First-principles data

Task: estimate the HSE result for Ac2SeSH2 (space group C2/m).
Answer: mass density 7.512 g cm⁻³, average nearest-neighbor distance 2.691 Å and average bond length from S to its 12 closest atoms 3.120 Å

Q: What does SCAN+rVV10 give for Sn4Hg2Se3Te3 (space group Pm)?
A: The calculated energy gap is 0.49 eV.